## CdCu₃F₁₂K₄ (Im3̄m)
DFT-r2SCAN results
magnetic moment: 0.1 μB/atom

## CaO₆Ru₂ (Pnma)
DFT-r2SCAN results
magnetic moment: 0.0 μB/atom

## O₁₂PbPu₃Rb₂ (R3̄m)
DFT-r2SCAN results
magnetic moment: 0.0 μB/atom

## ordered Ba₁.₅Sr₀.₅Ni (C2/m)
r²SCAN+rVV10 results
magnetic moment: 0.0 μB/atom

## KMo₂O₁₄P₄ (P1̄)
r²SCAN+U results
magnetic moment: 0.0 μB/atom

## Fe₂GeNb (Fm3̄m)
DFT-r2SCAN results
magnetic moment: 0.0 μB/atom

## Ag2PbNiCl8 (P2/m)
r²SCAN+U+rVV10 results
magnetic moment: 0.0 μB/atom

## Ba2CaMg (Imm2)
DFT-r2SCAN results
magnetic moment: 0.1 μB/atom